DFT results

Formula, Symmetry, System, Theory, Remark, Result
clean InAs (110), -, "reaction Si2H6(g) → SiH3* + SiH3* (dissociative adsorption; SiH3 goes to the In atom and SiH3 to the As atom) at two bonded surface atoms (bare In and bare As), surface supercell of 1.57 nm²", HSE06-D3(BJ)//r2SCAN+rVV10, r2SCAN+rVV10 missed its lab check on barriers, "activation energy from the adsorbed state 1.42 eV; relative energy of the transition state (zero = separated reactants) 0.65 eV; Ea,rev 1.84 eV; overall barrier height, largest energy difference between any state and a later, higher one 1.42 eV"
Ni(111) (clean surface), -, "surface Ni atom (bonded to 9 Ni, and to O of the adsorbate; 0.1 Å above the adsorbate-free surface's top heavy atom; one of 2 alike) beside the adsorbed product of the step MoO2Cl2 → MoO2Cl* + Cl*, adsorbate coverage of 1.20 per nm²", r2SCAN+rVV10, the product may have lower forms, smallest bond length d(Ni–Ni) 2.41 Å; longest Ni–Ni bond length 2.57 Å; d(Ni–O_ads) 1.98 Å
N_O defect in a-Ga-Zn-O (Ga/Zn = 2/1), -, in place of an O atom that had two Ga neighbors at 1.80 and 1.84 Å and one Zn neighbor at 2.13 Å, DFT (r2SCAN), "a learned potential made the glass; not checked against measurements, and a related check on crystals missed; a single hole may be bound too weakly; one site in one model; includes a lasting rearrangement of the glass", charge-state transition level (0/1+) under the CBM 1.21 eV; charge-state transition level (1-/0) under the CBM 0.93 eV; charge-state transition level (0/1+) referenced to the VBM 0.44 eV; charge-state transition level (1-/0) referenced to the VBM 0.73 eV
"fluorinated m-HfO2(-111), F areal density 18.3 × 10¹⁴ cm⁻²", -, "reaction Hf* + 4 F* + 3 iPrOH(g) → Hf vacancy + HfF(OiPr)3(g) + 3 HF(g) at a top Hf atom (originally bonded to 6 F; already out on the surface, 6.3 Å from its lattice site), after surface restructuring, in a cell of 1.31 nm²", RPBE//r2SCAN+rVV10, "r2SCAN+rVV10 missed its lab check on which materials etch; the surface has many rebuilt forms, and lower ones may exist; the surface is metastable, as it has a lower form", energy of the overall reaction per atom removed 2.46 eV
C_i near the SiO2/4H-SiC(0001) and (000-1) interfaces (structure model 3), -, "1.3 Å into a-SiO2 from interface 1 (Si-face 4H-SiC(0001)/SiO2), coordinated by 1 O and 1 Si in charge state +2, by 1 O and 2 Si in charge state -2", TASK, one site in one model; shallow levels aren't counted; includes a wider rearrangement of the stack, "equilibrium defect charge at EF − EV = 0, referenced to the 4H-SiC valence band 1 e; equilibrium charge state at EF = EC in 4H-SiC 0.00 e"
otherwise H-covered AlN(0001), -, "reaction B(C2H5)3(g) + NH2* → NH(B(C2H5)2)* + C2H6(g) (exchange with a surface group; the two bonds swap partners) at a surface Al atom, H on three top atoms in four, a neighbouring Al bears H, 1.00 nm² cell", HSE06-D3(BJ)//r2SCAN+rVV10, not checked against measurements; the surface rearranged as it relaxed, "activation energy from the adsorbed state 1.54 eV; transition state energy ETS referenced to the non-interacting reactants 0.47 eV; E(TS) − E(adsorbed products) 2.21 eV; largest energy rise from any state to any later state along the reaction coordinate, including product desorption 1.54 eV"
amorphous In-Ga-Zn oxide (In:Ga:Zn = 10:1:1), -, "O atom (bonded to 2 In and 1 Zn; 3.46 Å from the defect) at an O vacancy holding two H (charge 0; as two H on metals; the missing O was bonded to 2 In and 1 Ga; nearest metals In at 1.8 Å, In at 2.1 Å, Ga at 2.9 Å, In at 3.2 Å and In at 3.5 Å)", DFT (r2SCAN), not checked against measurements; a learned potential made the glass; with the core hole its sign may differ, initial-state O 1s core-level binding energy shift relative to the O average in the defect-free film -0.64 eV; defect-induced initial-state shift in the O 1s binding energy of the same atom 0.02 eV
ZnF2(110) surface, -, "reaction Zn(OH)* + F* → Zn vacancy + ZnF(OH)(g) at a top Zn atom (originally bonded to 5 F), cell area 1.65 nm²", rev-vdW-DF2//r2SCAN+rVV10, not checked against measurements, energy cost of releasing the etch product from the surface into the gas phase 3.38 eV
interstitial H near the interface of pseudomorphic Ge on Si(001), -, "5.8 Å into the Ge from interface 1, bonded to 2 Ge at charge +1, bonded to 1 Ge at charge -1, Fermi level at the VBM of Ge, against H2 molecules", DFT (r2SCAN), one site in one model; not checked against measurements, formation energy for a defect charge of +1 1.92 eV; formation energy for a defect charge of -1 1.57 eV
IGZO (InGaZnO4), P2/m, "Ga-vacancy pair (Ga_{Zn}–V_{Zn}), ordered-cation model, N↑ − N↓ equivalent to 1 μB at q = +2 and 0 μB at q = +1", DFT (r2SCAN), one charge is never the lowest (negative U); from an extrapolated curve; such values missed their lab check, "ΔE_rel at q = +2, initial geometry q = +1 1.00 eV; Huang–Rhys factor in charge state +2, starting from the geometry of charge state +1 33"
the reaction Al(CH3)* → Al* + CH3* on Al/Rh-terminated RhAl(110) precovered with 4.0 Cl per nm², -, 1.01 nm² cell, r2SCAN+rVV10//rev-vdW-DF2, "the same calculation in rev-vdW-DF2 missed its lab check on clean surfaces' barriers; the layer rearranges into a higher form than its reference, and a lower one may exist; an adsorbed state may be short-lived; the barrier may be too high, as the path starts above the reactants' lowest state", reverse activation energy relative to the separately adsorbed products 0.30 eV
"substrate-free Hf0.5Zr0.5O2 film 6 cation layers thick, cut parallel to the (-111) plane of the monoclinic P21/c crystal", -, "Hf and Zr in alternate planes, with 2 H2O taken up on each face, doped with 1 Sr for Hf and 1 O vacancy per 44 Å² cell, dopants in the outermost cation layer at the face with the higher vacuum level before doping", r2SCAN+rVV10, not checked against measurements; sensitive to the arrangement of H; the k-mesh can miss a band edge, "IE at the face with the higher vacuum level in the undoped film 5.79 eV; IP (face with the lower vacuum level prior to doping) 6.51 eV; χ at the face whose vacuum level was higher before doping 1.49 eV; EA, face with the lower undoped vacuum level 2.21 eV; computed E_gap (counting any surface states) 4.3 eV"
a-In–Ga–Zn–O with cation ratio In:Ga:Zn = 4:1:1, -, "O atom (bonded to 4 In; 2.47 Å from the defect) at interstitial H (charge -1; as H on metal; nearest metals Ga at 1.6 Å, In at 2.8 Å, In at 3.1 Å, In at 3.3 Å and Ga at 3.3 Å)", HSE06 on r2SCAN geometries, such values missed their lab check; a learned potential made the glass; usually not the lowest form at this charge, ¹⁷O NMR quadrupolar coupling parameter C_Q 3.29 MHz
clean ZrN(100) surface with an adsorbed Pd_2 cluster, -, most favorable lying-down configuration, r2SCAN+rVV10, -, "minimum intra-cluster Pd-Pd bond length 2.66 Å; shortest distance to a surface N atom 2.10 Å; net Bader charge of the cluster -1.07 e; net spin magnetization of the cluster by Hirshfeld partitioning 0.0 μ_B; binding energy of the cluster to the surface, relative to the free cluster in the same frozen geometry (positive if bound) 6.04 eV"
gas-phase formation of TaH3I2 and AlH2I from TaH2I3 and AlH3 via ligand exchange, -, -, transition-state theory with Eckart tunneling on ωB97M-V//ωB97X-D3(BJ), "not checked against measurements; in ωB97M-V at 300 °C it's limited by collisions, so only an upper bound; overstated, as the saddle lies below the reactants; the pair may be trapped as a complex", "log10 k at 100 °C (high-pressure limit, k in cm³ molecule⁻¹ s⁻¹) -9.4; log10 k at 200 °C (high-pressure limit, k in cm³ molecule⁻¹ s⁻¹) -9.3; log10 k at 300 °C (high-pressure limit, k in cm³ molecule⁻¹ s⁻¹) -9.3; log10 k at 400 °C (high-pressure limit, k in cm³ molecule⁻¹ s⁻¹) -9.3"
niobium trialuminide (NbAl3), I4/mmm, "P trapped at a vacancy of Nb, P at a site neighboring 8 Al", DFT (r2SCAN), not checked against measurements, ZPE-uncorrected E_bind(P_i–vacancy) with attraction taken as positive 3.72 eV; vacancy trapping energy of interstitial phosphorus with zero-point correction (positive when trapping is favorable) 3.74 eV
amorphous In-Ga-Zn oxide (In:Ga:Zn = 1:4:1), -, "H atom (of a hydroxyl; nearest O at 0.997 and 1.74 Å; its O has Ga at 1.97 Å (which has 5 O), In at 2.15 Å (6 O), Zn at 2.21 Å (5 O)) at interstitial H (charge +1; as a hydroxyl; nearest metals Zn at 2.5 Å, Ga at 2.6 Å, In at 2.6 Å, Ga at 2.8 Å and Ga at 2.8 Å)", DFT (r2SCAN), "such values missed their lab check, which had only other elements; a learned potential made the glass; includes a lasting rearrangement of the glass", nuclear quadrupole coupling constant C_Q of ²H 0.202 MHz; quadrupole asymmetry parameter η 0.06
interstitial H in amorphous Sn-Zn oxide (Sn:Zn = 1:1), -, 155-atom sample no. 6, HSE06 (relaxed in HSE06), a learned potential made the glass; not checked against measurements; the RPA puts such levels lower in energy, "(+1/-1) CTL below the CBM (minimum-energy site for each charge, hydridic H only at -1) -1.05 eV; (+1/-1) charge transition level below the conduction band minimum, between the most stable site of each charge state -0.93 eV"
amorphous InGaO_x (In/Ga = 3/1), -, "Ga atom (bonded to 6 O at 1.93 to 2.16 Å), defect-free quenched configuration #8", DFT (r2SCAN), such values missed their lab check; a learned potential made the glass, C_Q(⁷¹Ga) 20.0 MHz; quadrupole asymmetry parameter η 0.23
NH(ads) → H(ads) + N(ads) on Ir(211) at 9.1 nm⁻² NH precoverage, -, A = 1.09 nm², harmonic transition-state theory on rev-vdW-DF2, "this method missed its lab check on clean surfaces' barriers; the layer rearranges into a higher form than its reference, and a lower one may exist; the barrier may be too high, as the path starts above the reactants' lowest state", "lg(k_rev/s⁻¹) at 300 °C, site-normalised, unit coverages 6.6"
"fluorinated monoclinic HfO2(-111), with 18.3 F per nm²", -, "surface Hf atom (bonded to 4 F and O, and to 2 N of the adsorbate; 0.4 Å above the adsorbate-free surface's top heavy atom) beside intact adsorbed Ta(NMe2)5, coverage 0.76 per nm²", r2SCAN ΔSCF on r2SCAN+rVV10 geometries, "its lab check passed, but had no case like this; the surface is metastable, as it has a lower form; a bond of the surface opens; less sure for a transition metal in a compound", XPS chemical shift of Hf 4f7/2 from the substrate component 0.75 eV; initial-state part of BE(Hf 4f7/2) − BE(substrate Hf 4f7/2) 0.47 eV; final-state (screening) contribution to the Hf 4f7/2 binding energy shift from the substrate line 0.28 eV
AlCTi2, P63/mmc, Li interstitial (Li_{i}), DFT (r2SCAN), not checked against measurements; a structure wasn't relaxed in its final electronic state, heat of solution of Li from bulk lithium 1.12 eV
bare Ru(0001), -, "band of the C-C stretch of CH bonded to two C and Ru (mixed with the bend of CH bonded to two C and Ru; the higher in wavenumber of 2 such; one mode per cell) at the reacting site before the step C5H5* + H* → CpH (earlier: CpH dissociates at a bond to H), 1.0 nm² cell", DFT-PBEsol, such values missed their lab check in r2SCAN+rVV10, harm. freq. 1276 1/cm
a-In–Ga–Zn–O with cation ratio In:Ga:Zn = 5:1:3, -, "Zn atom (bonded to 4 O; 2.84 Å from the defect) at an O vacancy (charge +2; the missing O was bonded to 2 In and 2 Zn; nearest metals In at 2.3 Å, In at 2.5 Å, Zn at 2.5 Å, Zn at 2.7 Å and Zn at 2.8 Å)", HSE06 on r2SCAN geometries, such values missed their lab check; a learned potential made the glass; includes a lasting rearrangement of the glass, electric quadrupole interaction constant C_Q(⁶⁷Zn) 18.4 MHz